DFT results

A Zn atom (neighbours O at 1.94, 1.94, 2.12, 2.16 and 2.49 Å; nearest metal Zn at 2.89 Å; 4.74 Å from the defect) at an O vacancy (charge +1; the missing O was bonded to 1 In, 1 Ga and 2 Zn; nearest metals Ga at 1.9 Å, Zn at 2.2 Å, Zn at 2.3 Å, In at 2.5 Å and Zn at 3.3 Å) in InGaZnO4 (amorphous) was studied in LAK on r2SCAN geometries (remark: not checked against measurements; a learned potential made the glass; it may ionize in a larger cell; the isotropic part lacks core polarization; this form is never the stable one in HSE06), where its isotropic ⁶⁷Zn hyperfine coupling constant equals 25.8 MHz, its principal value of A(⁶⁷Zn) with the smallest magnitude equals 24.9 MHz, its ⁶⁷Zn HFC tensor principal value of intermediate magnitude equals 25.4 MHz and its ⁶⁷Zn hyperfine principal value (largest in magnitude) equals 27.1 MHz.

A Zn atom (neighbours O at 1.97, 1.99, 2.00 and 2.03 Å; nearest metal Zn at 2.82 Å; 2.4 Å from the defect) at an O vacancy (charge +1; the missing O was bonded to 2 Ga and 1 Zn; nearest metals Ga at 1.1 Å, Ga at 2.1 Å, Zn at 2.4 Å, Zn at 3.1 Å and Zn at 3.6 Å) in non-crystalline In–Ga–Zn oxide with [In]:[Ga]:[Zn] = 1:3:6 was studied in LAK on r2SCAN geometries (remark: not checked against measurements; a learned potential made the glass; the isotropic part lacks core polarization; this form is never the stable one in HSE06), where its isotropic ⁶⁷Zn hyperfine coupling constant equals -7.2 MHz, its principal value of A(⁶⁷Zn) with the smallest magnitude equals -6.9 MHz, its ⁶⁷Zn HFC tensor principal value of intermediate magnitude equals -7.2 MHz and its ⁶⁷Zn hyperfine principal value (largest in magnitude) equals -7.4 MHz.

Within LAK on r2SCAN geometries, a Zn atom (neighbours O at 1.88, 1.96, 2.09 and 2.15 Å; nearest metal Zn at 2.66 Å; 4.24 Å from the defect) at interstitial H (charge 0; as H on metal; nearest metals Zn at 1.7 Å, Zn at 1.8 Å, Zn at 2.4 Å, Zn at 2.7 Å and Zn at 3.4 Å) in gallium zinc oxide (amorphous, 1 Ga per 5 Zn) (remark: a learned potential made the glass; the structure isn't a minimum in HSE06; the isotropic part lacks core polarization; this form is never the stable one in HSE06) is found to have an isotropic ⁶⁷Zn hyperfine coupling constant of -7.4 MHz, a principal value of A(⁶⁷Zn) with the smallest magnitude of -4.3 MHz, a ⁶⁷Zn HFC tensor principal value of intermediate magnitude of -8.0 MHz and a ⁶⁷Zn hyperfine principal value (largest in magnitude) of -9.8 MHz.

Within r²SCAN, a Zn atom (neighbours O at 1.95, 1.95, 1.97 and 2.00 Å; nearest metal Zn at 2.77 Å; 2.76 Å from the defect) at interstitial H (charge 0; as H on metal; nearest metals Zn at 1.7 Å, Zn at 1.7 Å, Zn at 2.6 Å, Zn at 2.8 Å and Zn at 2.9 Å) in indium zinc oxide (amorphous, 1 In per 5 Zn) (remark: a learned potential made the glass; the isotropic part lacks core polarization; this form is never the stable one in HSE06) is found to have an isotropic ⁶⁷Zn hyperfine coupling constant of -5.8 MHz, a principal value of A(⁶⁷Zn) with the smallest magnitude of -5.5 MHz, a ⁶⁷Zn HFC tensor principal value of intermediate magnitude of -5.8 MHz and a ⁶⁷Zn hyperfine principal value (largest in magnitude) of -6.1 MHz.